Computed values

Within optB88-vdW//r²SCAN+rVV10, the reaction [C2H6N]* + MoO2Br2 → Br* + [C2H6N]MoO2Br* at a full inhibitor layer of bis(dimethylamino)dimethylsilane (bound by SiMe2(NMe2)2 → SiC4H12N* + C2H6N*; 1.3 per nm²) on bare W(110) (1.48 nm² cell) (remark: not checked against measurements) is found to have a transition-state energy (relative to the separated reactants) of -3.25 eV, a reaction energy (from the separated reactants to the adsorbed products) of -3.98 eV and a reaction energy (from the separated reactants to the separated products) of -0.55 eV.
The reaction O-H* + Hf(NMe2)4 → O-Hf(NMe2)3* + HNMe2 (Hf(NMe2)4 = tetrakis(dimethylamido)hafnium) at a full inhibitor layer of dichlorodimethylsilane (bound by SiMe2Cl2 + H* → SiC2H6Cl* + HCl; 3.3 per nm²), less one molecule per cell, on amorphous HfO$_2$ film surface with an areal OH density of 6.7/nm² (slab cell with a surface area of 1.19 nm²) was studied in optB88-vdW//r²SCAN+rVV10 (remark: not checked against measurements; one patch of a glass that a learned potential made; the top may be a constrained point on the way into the layer), where its transition-state energy (relative to the separated reactants) equals -0.46 eV, its activation barrier (from the adsorbed state) equals 0.53 eV and its shift of the transition-state energy by the inhibitor (inhibited less uninhibited surface, each at its best site) equals 1.56 eV.
Within optB88-vdW//r²SCAN+rVV10, the reaction [C5H14NSi]* + TiBr4 → Br* + [C5H14NSi]TiBr3* at a full inhibitor layer of (dimethylamino)trimethylsilane (bound by SiMe3(NMe2) → SiC5H14N* + ½ H2; 1.9 per nm²) on bare Ru(0001) (1.57 nm² cell) (remark: not checked against measurements; from a constrained structure, not a true saddle; the top may be a constrained point on the way into the layer) is found to have a transition-state energy (relative to the separated reactants) of -0.81 eV.
The reaction [C3H5O]* + Ru(tmm)(CO)3 → [C3H5O]Ru(tmm)(CO)2* + CO (Ru(tmm)(CO)3 = tricarbonyl(trimethylenemethane)ruthenium) at a full inhibitor layer of acetone (bound by acetone → C3H5O* + ½ H2; 3.4 per nm²) on pristine (100) surface of TiN (slab cell with a surface area of 1.78 nm²) was studied in r²SCAN+rVV10 (remark: not checked against measurements; a higher saddle may lie on the way; from a constrained structure, not a true saddle; the constraint may raise the top; the true top may be higher), where its transition-state energy (relative to the separated reactants) equals 2.21 eV.
The reaction Mo(MeCp)(CO)2(NO) → Mo(MeCp)(CO)(NO)* + CO (Mo(MeCp)(CO)2(NO) = dicarbonyl(methylcyclopentadienyl)(nitrosyl)molybdenum) at a full inhibitor layer of acetic acid (bound by AcOH + OH* → C2H3O2* + H2O; 3.4 per nm²), less one molecule per cell, on amorphous SiO$_2$ film surface with an areal OH density of 4.1/nm² (slab cell with a surface area of 1.45 nm²) was studied in HSE06-D3(BJ)//r²SCAN+rVV10 (remark: not checked against measurements; an unconfirmed saddle; one patch of a glass that a learned potential made; the slab has a lower form), where its transition-state energy (relative to the separated reactants) equals 1.10 eV, its activation barrier (from the adsorbed state) equals 1.87 eV and its shift of the transition-state energy by the inhibitor (inhibited less uninhibited surface, each at its best site) equals 0.31 eV.
The reaction HfCp(NMe2)3 → C11H22HfN3* + H* (by C-H scission; HfCp(NMe2)3 = (cyclopentadienyl)tris(dimethylamido)hafnium) at a full inhibitor layer of thiophene (bound by thiophene → C4H3S* + ½ H2; 4.7 per nm²) on bare Cu(111) slab (slab cell with a surface area of 1.48 nm²) was studied in optB88-vdW//r²SCAN+rVV10 (remark: not checked against measurements), where its transition-state energy (relative to the separated reactants) equals 1.20 eV, its activation barrier (from the adsorbed state) equals 2.02 eV and its shift of the transition-state energy by the inhibitor (inhibited less uninhibited surface, each at its best site) equals 1.73 eV.
Within HSE06-D3(BJ)//r²SCAN+rVV10, the reaction O-H* + MoO2(acac)2 → O-MoO2(acac)* + Hacac (MoO2(acac)2 = bis(acetylacetonato)dioxomolybdenum) at a full inhibitor layer of acetylacetone (enol) (bound by Hacac + OH* → C5H7O2* + H2O; 3.6 per nm²) on amorphous Al$_2$O$_3$ film surface with an areal OH density of 7.2/nm² (slab cell with a surface area of 1.11 nm²) (remark: not checked against measurements; one patch of a glass that a learned potential made; the slab has a lower form) is found to have a transition-state energy (relative to the separated reactants) of 1.84 eV, a reaction energy (from the separated reactants to the adsorbed products) of -0.14 eV and a reaction energy (from the separated reactants to the separated products) of 0.16 eV.
Within rev-vdW-DF2//r²SCAN+rVV10, the reaction Ru(EtCp)* + H2 → RuH* + EtCpH on amorphous MoO3 with 4.1 OH per nm² (a model of molybdenum's native oxide), carrying the product of O-H* + Ru(EtCp)2 → O-Ru(EtCp)* + EtCpH (slab cell with a surface area of 1.46 nm²) (remark: not checked against measurements; from a constrained structure, not a true saddle; one patch of a glass that a learned potential made) is found to have a transition-state energy (relative to the separated reactants) of -0.07 eV.
The reaction [C4H9S]* + Hf(NMe2)4 → NMe2* + [C4H9S]Hf(NMe2)3 (Hf(NMe2)4 = tetrakis(dimethylamido)hafnium) at a full inhibitor layer of butanethiol (bound by BuSH + NH2* → C4H9S* + NH3; 3.4 per nm²), less one molecule per cell, on dimerized Si(100)-(2×1) slab bearing one NH$_2$ per dimer along one side of the row and one H per dimer along the other (slab cell with a surface area of 1.18 nm²) was studied in optB88-vdW//r²SCAN+rVV10 (remark: not checked against measurements; from a constrained structure, not a true saddle), where its transition-state energy (relative to the separated reactants) equals -0.10 eV and its activation barrier (from the adsorbed state) equals 1.06 eV.
Within HSE06-D3(BJ)//r²SCAN+rVV10, the reaction O-H* + Ru(EtCp)2 → O-Ru(EtCp)* + EtCpH (Ru(EtCp)2 = bis(ethylcyclopentadienyl)ruthenium) at a full inhibitor layer of 3-hexyne (bound by hexyne + H* → C6H11*; 2.8 per nm²), less one molecule per cell, on OH-covered wurtzite CoO(0001) (5.7 bridging OH/nm²) as a model for the native oxide on Co (slab cell with a surface area of 1.40 nm²) (remark: not checked against measurements) is found to have a transition-state energy (relative to the separated reactants) of 2.37 eV, an activation barrier (from the adsorbed state) of 3.29 eV, a shift of the transition-state energy by the inhibitor (inhibited less uninhibited surface, each at its best site) of 1.19 eV, a reaction energy (from the separated reactants to the adsorbed products) of 1.44 eV and a reaction energy (from the separated reactants to the separated products) of 1.86 eV.
The reaction [C4H9S]* + MoO2Cl2 → Cl* + [C4H9S]MoO2Cl* at a full inhibitor layer of butanethiol (bound by BuSH → C4H9S* + ½ H2; 5.9 per nm²), less one molecule per cell, on bare Mo(110) slab (slab cell with a surface area of 1.54 nm²) was studied in rev-vdW-DF2//r²SCAN+rVV10 (remark: not checked against measurements; the top may be a constrained point on the way into the layer; the top of the way in, as none of the reaction's own was located), where its transition-state energy (relative to the separated reactants) equals 0.04 eV.
The reaction O-H* + Ru(tmm)(CO)3 → O-Ru(CO)3(tmm·H)* (Ru(tmm)(CO)3 = tricarbonyl(trimethylenemethane)ruthenium) at a full inhibitor layer of butylphosphonic acid (bound by BuPO3H2 + OH* → PC4H10O3* + H2O; 3.8 per nm²), less one molecule per cell, on disordered RuO$_2$ on Ru(0001) with an OH density of 3.8 nm⁻² (ruthenium native-oxide model) (slab cell with a surface area of 1.57 nm²) was studied in optB88-vdW//r²SCAN+rVV10 (remark: not checked against measurements; a surface atom is drawn up, over an unknown barrier; from a constrained structure, not a true saddle; its electronic state is in doubt; one patch of a glass that a learned potential made; the reference layer relaxed to a lower form), where its transition-state energy (relative to the separated reactants) equals 2.63 eV, its activation barrier (from the adsorbed state) equals 3.41 eV and its shift of the transition-state energy by the inhibitor (inhibited less uninhibited surface, each at its best site) equals 2.82 eV.
Within optB88-vdW//r²SCAN+rVV10, the reaction MoO2Cl2 → MoO2Cl* + Cl* at a full inhibitor layer of aniline (bound by aniline + OH* → C6H6N* + H2O; 4.9 per nm²), less one molecule per cell, on hydroxylated wz-ZnO(0001) slab with a bridging OH surface density of 5.6 nm⁻² (slab cell with a surface area of 1.44 nm²) (remark: not checked against measurements; the polar slab has an unscreened field; the top may be a constrained point on the way into the layer; the top of the way in, as none of the reaction's own was located) is found to have a transition-state energy (relative to the separated reactants) of 0.01 eV and a shift of the transition-state energy by the inhibitor (inhibited less uninhibited surface, each at its best site) of 3.15 eV.
The reaction [C5H14NSi]* + MoO2Cl2 → Cl* + [C5H14NSi]MoO2Cl* at a full inhibitor layer of (dimethylamino)trimethylsilane (bound by SiMe3(NMe2) → SiC5H14N* + ½ H2; 1.9 per nm²) on bare Ir(111) slab (slab cell with a surface area of 1.59 nm²) was studied in optB88-vdW//r²SCAN+rVV10 (remark: not checked against measurements; an unconfirmed saddle), where its transition-state energy (relative to the separated reactants) equals 0.12 eV and its activation barrier (from the adsorbed state) equals 0.92 eV.
Within rev-vdW-DF2//r²SCAN+rVV10, the reaction CoCp(CO)2 → Co(CO)2* + C5H5* (CoCp(CO)2 = dicarbonyl(cyclopentadienyl)cobalt) at a full inhibitor layer of acetylacetone (enol) (bound by Hacac → C5H7O2* + ½ H2; 2.7 per nm²) on bare Co(0001) slab (slab cell with a surface area of 1.47 nm²) (remark: not checked against measurements; a higher saddle may lie on the way; an unconfirmed saddle; the inhibitors move aside, over an unknown barrier) is found to have a transition-state energy (relative to the separated reactants) of 1.95 eV, an activation barrier (from the adsorbed state) of 2.42 eV and a shift of the transition-state energy by the inhibitor (inhibited less uninhibited surface, each at its best site) of 4.19 eV.